DFT results

LiLuBr2Cl2 [#13]; HSE06; theoretical direct gap E_g^dir: 5.32 eV
Ba2InOsO6 [#225]; r2SCAN; calculated density: 8.03 g cm⁻³; decomposition energy ΔE_d (compound minus competing phases): -50 meV/atom; cohesive energy per atom: 5.39 eV atom⁻¹
SrLaCrO4 [#107]; PBE; calculated density: 6.06 g cm⁻³; decomposition energy ΔE_d (compound minus competing phases): -23 meV/atom; cohesive energy per atom: 5.99 eV atom⁻¹
FeS2O7 [#5]; r2SCAN+U; calculated density: 3.07 g cm⁻³
C15 NpFe2; r2SCAN; magnetic moment per atom: 0.02 μB per atom; vs measured: saturation moment per atom 0.867 μB (cubic Laves phase (MgCu2 type), magnetization)
NiTa2S6 [#12]; r2SCAN; magnetic moment per atom: 0.00 μB per atom
Rb4ZnBi2 [#20]; r2SCAN+rVV10; calculated density: 4.43 g cm⁻³; decomposition energy ΔE_d (compound minus competing phases): -41 meV/atom; cohesive energy per atom: 1.91 eV atom⁻¹
rocksalt caesium fluoride; HSE06; theoretical direct gap E_g^dir: 7.54 eV